{"formula": "Co2In3Zr3", "sg": "P31m, #157", "case": "neutral antisite zirconium on the cobalt sublattice (Zr_Co), supercell size: 24 atoms", "xc": "r2SCAN+rVV10", "density of states within about 0.4 eV of the Fermi level [states/eV per atom]": 0.655}